[LDA] Cs2LiIrBr6 (P-3m1), (11-20)-oriented surface, film thickness 7.4 Å: ionization energy = 5.27 eV
[r²SCAN] Ag3PTe4 (Pmn2_1), (100)-oriented surface, film thickness 17.3 Å: ionization energy = 4.71 eV
[BLYP] GaSF, Ge_{Ga} defect in a sheet, 1 in every 12 substituted: ionization energy = 6.05 eV
[r2SCAN+D3(BJ)] ZrTeSe4 (P2/m), freestanding sheet, N = 2 layers: ionization energy = 5.83 eV
[optB88-vdW] Al4PAsSb2 (P3m1), (11-20)-oriented surface, film thickness 10.3 Å: ionization energy = 5.08 eV
[HISS] Pb5Sn2Se7 (C2/m), (010)-oriented surface, film thickness 13.4 Å: ionization energy = 4.65 eV
[HSEsol+SOC] Pb3S2Se (Immm), (100)-oriented surface, film thickness 4.2 Å: ionization energy = 5.27 eV
[HSE06] yttrium selenide fluoride (P6_3/mmc), (11-20)-oriented surface, film thickness 5.9 Å: ionization energy = 6.46 eV
[HSE06] half-Heusler HfRhAs (F-43m), (110) surface, 8.5 Å film: ionization energy = 3.92 eV
[r2SCAN+D4] Cs2BaI4 (C2/m), (010)-oriented surface, film thickness 5.1 Å: ionization energy = 6.31 eV
[r2SCAN+rVV10] Ca2MnBr6 (C2/m), freestanding sheet, N = 2 layers: ionization energy = 6.81 eV
[rev-vdW-DF2] InAlBi2 (I-42d), (110) surface, 4.6 Å film: ionization energy = 4.69 eV